Simulation summary

| formula | symmetry | case | method | remark | average volume per atom [Å³/atom] |
|---|---|---|---|---|---|
| CuTmGe | No. 186 | - | DFT (PBEsol) | - | 18 |
| Co4WNb5 | No. 123 | uniaxial strain ∥ [001]: +1.5% | DFT (PBEsol) | - | 14 |
| La4PS7 | P-4m2 | - | DFT (PBEsol) | - | 22 |
| GaVCu2O4 | No. 187 | - | DFT (PBEsol) | - | 11 |
| MgCa4Te5 | No. 166 | - | DFT (r2SCAN) | - | 31 |
| Sr2AuZn | P21/m | +1.5% biaxial strain in the (001) plane | DFT (PBEsol) | - | 30 |
| SnMn2YSi | No. 107 | uniaxial strain ∥ [110]: +2% | PET-OMat-S (machine-learned potential) | - | 18 |
| MgCoMn2 | No. 216 | - | DFT (PBEsol) | not the ground state | 13 |
| MgBaAsH | No. 129 | - | DFT (PBEsol) | - | 22 |
| ZrNb2WC4 | R3m | - | DFT (r2SCAN) | - | 11 |
| Ga8As3Sb5 | No. 156 | - | PET-OMAD-S (machine-learned potential) | - | 26 |
| Co4TaSc3 | No. 123 | under biaxial strain of +1% in the (001) plane | DFT (PBEsol) | - | 15 |